Simulation summary

1. Cu2AgPSe4 (space group Pmn2_1, No. 31), temperature: 300: Boltzmann equation in PET-MAD, on a structure that the potential relaxed and DFT didn't mean phonon thermal conductivity κ_ph at 300 K from the Peierls-Boltzmann equation with a learned interatomic potential 0.66 W/(m·K), BTE-calculated κ_latt in the direction of easiest heat flow at 300 K (ML interatomic potential) 0.73 W/(m·K), lattice thermal conductivity along the least conductive direction at 300 K (BTE, machine-learned potential) 0.60 W/(m·K), ratio of maximum to minimum directional lattice thermal conductivity at 300 K from the Boltzmann transport equation with a machine learning interatomic potential 1.22, average isotopically pure lattice thermal conductivity at 300 K (BTE, machine-learning potential) 0.67 W/(m·K), MLIP-predicted mean relative line width of the phonon modes at 300 K from the Peierls-Boltzmann equation 6.59 %
2. Zn3HfTaN5 (space group P21), temperature: 300: Boltzmann equation in PET-MAD, on a structure that the potential relaxed and DFT didn't mean phonon thermal conductivity κ_ph at 300 K from the Peierls-Boltzmann equation with a learned interatomic potential 18.40 W/(m·K), BTE-calculated κ_latt in the direction of easiest heat flow at 300 K (ML interatomic potential) 19.98 W/(m·K), lattice thermal conductivity along the least conductive direction at 300 K (BTE, machine-learned potential) 16.32 W/(m·K), ratio of maximum to minimum directional lattice thermal conductivity at 300 K from the Boltzmann transport equation with a machine learning interatomic potential 1.22, average isotopically pure lattice thermal conductivity at 300 K (BTE, machine-learning potential) 19.48 W/(m·K), MLIP-predicted mean relative line width of the phonon modes at 300 K from the Peierls-Boltzmann equation 0.72 %
3. Ga2CuAsSe2 (space group I-4m2, No. 119), temperature: 300: Boltzmann equation in PET-MAD, on a structure that the potential relaxed and DFT didn't mean phonon thermal conductivity κ_ph at 300 K from the Peierls-Boltzmann equation with a learned interatomic potential 8.49 W/(m·K), BTE-calculated κ_latt in the direction of easiest heat flow at 300 K (ML interatomic potential) 9.58 W/(m·K), lattice thermal conductivity along the least conductive direction at 300 K (BTE, machine-learned potential) 6.30 W/(m·K), ratio of maximum to minimum directional lattice thermal conductivity at 300 K from the Boltzmann transport equation with a machine learning interatomic potential 1.52, average isotopically pure lattice thermal conductivity at 300 K (BTE, machine-learning potential) 8.59 W/(m·K), MLIP-predicted mean relative line width of the phonon modes at 300 K from the Peierls-Boltzmann equation 1.61 %
4. VIrO4 (space group Imma, No. 74), temperature: 300, grain: 50: Boltzmann equation in PET-MAD, on a structure that the potential relaxed and DFT didn't mean phonon thermal conductivity κ_ph at 300 K from the Peierls-Boltzmann equation with a learned interatomic potential 7.51 W/(m·K), average isotopically pure lattice thermal conductivity at 300 K (BTE, machine-learning potential) 7.53 W/(m·K), MLIP-predicted mean relative line width of the phonon modes at 300 K from the Peierls-Boltzmann equation 1.34 %, coherence (tunnelling) conductivity normalised to total κ_L at 300 K (BTE, MLIP force constants) 3.88 %, four-phonon scattering fraction for heat-carrying phonons at 300 K (BTE, MLIP) 5.7 %, phonon mean free path at which the normalized cumulative κ_L reaches 0.5 (BTE with an MLFF, T = 300 K) 71.3 nm
5. Al3AgNa2Te6 (space group C2/c, No. 15), temperature: 300: Boltzmann equation in PET-MAD, on a structure that the potential relaxed and DFT didn't mean phonon thermal conductivity κ_ph at 300 K from the Peierls-Boltzmann equation with a learned interatomic potential 0.34 W/(m·K), BTE-calculated κ_latt in the direction of easiest heat flow at 300 K (ML interatomic potential) 0.41 W/(m·K), lattice thermal conductivity along the least conductive direction at 300 K (BTE, machine-learned potential) 0.23 W/(m·K), ratio of maximum to minimum directional lattice thermal conductivity at 300 K from the Boltzmann transport equation with a machine learning interatomic potential 1.83, average isotopically pure lattice thermal conductivity at 300 K (BTE, machine-learning potential) 0.34 W/(m·K), MLIP-predicted mean relative line width of the phonon modes at 300 K from the Peierls-Boltzmann equation 7.50 %
6. ThBiNSe2 (space group P4/nmm, No. 129), temperature: 300: Boltzmann equation in PET-MAD, on a structure that the potential relaxed and DFT didn't mean phonon thermal conductivity κ_ph at 300 K from the Peierls-Boltzmann equation with a learned interatomic potential 3.47 W/(m·K), BTE-calculated κ_latt in the direction of easiest heat flow at 300 K (ML interatomic potential) 4.92 W/(m·K), lattice thermal conductivity along the least conductive direction at 300 K (BTE, machine-learned potential) 0.57 W/(m·K), ratio of maximum to minimum directional lattice thermal conductivity at 300 K from the Boltzmann transport equation with a machine learning interatomic potential 8.64, average isotopically pure lattice thermal conductivity at 300 K (BTE, machine-learning potential) 3.50 W/(m·K), MLIP-predicted mean relative line width of the phonon modes at 300 K from the Peierls-Boltzmann equation 3.19 %
7. Be2YbP2 (space group P-3m1, No. 164), temperature: 300, grain: 50: Boltzmann equation in PET-OMat, on a structure that the potential relaxed and DFT didn't mean phonon thermal conductivity κ_ph at 300 K from the Peierls-Boltzmann equation with a learned interatomic potential 29.90 W/(m·K), BTE-calculated κ_latt in the direction of easiest heat flow at 300 K (ML interatomic potential) 36.20 W/(m·K), lattice thermal conductivity along the least conductive direction at 300 K (BTE, machine-learned potential) 17.28 W/(m·K), ratio of maximum to minimum directional lattice thermal conductivity at 300 K from the Boltzmann transport equation with a machine learning interatomic potential 2.09, average isotopically pure lattice thermal conductivity at 300 K (BTE, machine-learning potential) 30.42 W/(m·K), MLIP-predicted mean relative line width of the phonon modes at 300 K from the Peierls-Boltzmann equation 0.97 %
8. CrNaGe2O6 (space group R-3, No. 148), temperature: 300: Boltzmann equation in PET-OMat, on a structure that the potential relaxed and DFT didn't mean phonon thermal conductivity κ_ph at 300 K from the Peierls-Boltzmann equation with a learned interatomic potential 7.15 W/(m·K), BTE-calculated κ_latt in the direction of easiest heat flow at 300 K (ML interatomic potential) 10.07 W/(m·K), lattice thermal conductivity along the least conductive direction at 300 K (BTE, machine-learned potential) 1.31 W/(m·K), ratio of maximum to minimum directional lattice thermal conductivity at 300 K from the Boltzmann transport equation with a machine learning interatomic potential 7.67, average isotopically pure lattice thermal conductivity at 300 K (BTE, machine-learning potential) 7.32 W/(m·K), MLIP-predicted mean relative line width of the phonon modes at 300 K from the Peierls-Boltzmann equation 2.36 %
9. InRbSb2As2 (space group C2, No. 5), temperature: 300: Boltzmann equation in PET-MAD, on a structure that the potential relaxed and DFT didn't mean phonon thermal conductivity κ_ph at 300 K from the Peierls-Boltzmann equation with a learned interatomic potential 1.34 W/(m·K), BTE-calculated κ_latt in the direction of easiest heat flow at 300 K (ML interatomic potential) 2.26 W/(m·K), lattice thermal conductivity along the least conductive direction at 300 K (BTE, machine-learned potential) 0.56 W/(m·K), ratio of maximum to minimum directional lattice thermal conductivity at 300 K from the Boltzmann transport equation with a machine learning interatomic potential 4.02, average isotopically pure lattice thermal conductivity at 300 K (BTE, machine-learning potential) 1.35 W/(m·K), MLIP-predicted mean relative line width of the phonon modes at 300 K from the Peierls-Boltzmann equation 1.68 %
10. CaCo2O4 (space group P2/m), temperature: 300: Boltzmann equation in PET-MAD, on a structure that the potential relaxed and DFT didn't mean phonon thermal conductivity κ_ph at 300 K from the Peierls-Boltzmann equation with a learned interatomic potential 22.16 W/(m·K), BTE-calculated κ_latt in the direction of easiest heat flow at 300 K (ML interatomic potential) 30.67 W/(m·K), lattice thermal conductivity along the least conductive direction at 300 K (BTE, machine-learned potential) 10.01 W/(m·K), ratio of maximum to minimum directional lattice thermal conductivity at 300 K from the Boltzmann transport equation with a machine learning interatomic potential 3.06, average isotopically pure lattice thermal conductivity at 300 K (BTE, machine-learning potential) 22.38 W/(m·K), MLIP-predicted mean relative line width of the phonon modes at 300 K from the Peierls-Boltzmann equation 0.90 %
11. Na3BO3 (space group P2_1/c, No. 14), temperature: 300: Boltzmann equation in PET-MAD, on a structure that the potential relaxed and DFT didn't mean phonon thermal conductivity κ_ph at 300 K from the Peierls-Boltzmann equation with a learned interatomic potential 1.81 W/(m·K), BTE-calculated κ_latt in the direction of easiest heat flow at 300 K (ML interatomic potential) 2.08 W/(m·K), lattice thermal conductivity along the least conductive direction at 300 K (BTE, machine-learned potential) 1.67 W/(m·K), ratio of maximum to minimum directional lattice thermal conductivity at 300 K from the Boltzmann transport equation with a machine learning interatomic potential 1.24, average isotopically pure lattice thermal conductivity at 300 K (BTE, machine-learning potential) 1.82 W/(m·K), MLIP-predicted mean relative line width of the phonon modes at 300 K from the Peierls-Boltzmann equation 4.00 %
12. KAl2GeAs (space group P-3m1), temperature: 300: Boltzmann equation in PET-MAD, on a structure that the potential relaxed and DFT didn't mean phonon thermal conductivity κ_ph at 300 K from the Peierls-Boltzmann equation with a learned interatomic potential 5.54 W/(m·K), BTE-calculated κ_latt in the direction of easiest heat flow at 300 K (ML interatomic potential) 7.22 W/(m·K), lattice thermal conductivity along the least conductive direction at 300 K (BTE, machine-learned potential) 2.19 W/(m·K), ratio of maximum to minimum directional lattice thermal conductivity at 300 K from the Boltzmann transport equation with a machine learning interatomic potential 3.30, average isotopically pure lattice thermal conductivity at 300 K (BTE, machine-learning potential) 5.65 W/(m·K), MLIP-predicted mean relative line width of the phonon modes at 300 K from the Peierls-Boltzmann equation 1.47 %
13. SnSc2S5 (space group C2/m, No. 12), temperature: 300: Boltzmann equation in PET-MAD, on a structure that the potential relaxed and DFT didn't mean phonon thermal conductivity κ_ph at 300 K from the Peierls-Boltzmann equation with a learned interatomic potential 1.47 W/(m·K), BTE-calculated κ_latt in the direction of easiest heat flow at 300 K (ML interatomic potential) 2.24 W/(m·K), lattice thermal conductivity along the least conductive direction at 300 K (BTE, machine-learned potential) 1.05 W/(m·K), ratio of maximum to minimum directional lattice thermal conductivity at 300 K from the Boltzmann transport equation with a machine learning interatomic potential 2.13, average isotopically pure lattice thermal conductivity at 300 K (BTE, machine-learning potential) 1.48 W/(m·K), MLIP-predicted mean relative line width of the phonon modes at 300 K from the Peierls-Boltzmann equation 3.04 %
14. Sn2Cu3NaO6 (space group C2/m, No. 12), temperature: 300, grain: 50: Boltzmann equation in PET-MAD, on a structure that the potential relaxed and DFT didn't mean phonon thermal conductivity κ_ph at 300 K from the Peierls-Boltzmann equation with a learned interatomic potential 11.97 W/(m·K), BTE-calculated κ_latt in the direction of easiest heat flow at 300 K (ML interatomic potential) 19.78 W/(m·K), lattice thermal conductivity along the least conductive direction at 300 K (BTE, machine-learned potential) 6.80 W/(m·K), ratio of maximum to minimum directional lattice thermal conductivity at 300 K from the Boltzmann transport equation with a machine learning interatomic potential 2.91, average isotopically pure lattice thermal conductivity at 300 K (BTE, machine-learning potential) 12.21 W/(m·K), MLIP-predicted mean relative line width of the phonon modes at 300 K from the Peierls-Boltzmann equation 1.75 %
15. orthorhombic ZnGeN2, temperature: 300: Boltzmann equation in PET-MAD, on a structure that the potential relaxed and DFT didn't mean phonon thermal conductivity κ_ph at 300 K from the Peierls-Boltzmann equation with a learned interatomic potential 66.43 W/(m·K), BTE-calculated κ_latt in the direction of easiest heat flow at 300 K (ML interatomic potential) 70.20 W/(m·K), lattice thermal conductivity along the least conductive direction at 300 K (BTE, machine-learned potential) 63.56 W/(m·K), ratio of maximum to minimum directional lattice thermal conductivity at 300 K from the Boltzmann transport equation with a machine learning interatomic potential 1.10, average isotopically pure lattice thermal conductivity at 300 K (BTE, machine-learning potential) 72.50 W/(m·K), MLIP-predicted mean relative line width of the phonon modes at 300 K from the Peierls-Boltzmann equation 0.71 %
16. V2ZnO4 (space group Fd-3m, No. 227), temperature: 300: Boltzmann equation in PET-OMat, on a structure that the potential relaxed and DFT didn't mean phonon thermal conductivity κ_ph at 300 K from the Peierls-Boltzmann equation with a learned interatomic potential 17.39 W/(m·K), BTE-calculated κ_latt in the direction of easiest heat flow at 300 K (ML interatomic potential) 17.39 W/(m·K), lattice thermal conductivity along the least conductive direction at 300 K (BTE, machine-learned potential) 17.39 W/(m·K), ratio of maximum to minimum directional lattice thermal conductivity at 300 K from the Boltzmann transport equation with a machine learning interatomic potential 1.00, average isotopically pure lattice thermal conductivity at 300 K (BTE, machine-learning potential) 17.67 W/(m·K), MLIP-predicted mean relative line width of the phonon modes at 300 K from the Peierls-Boltzmann equation 1.41 %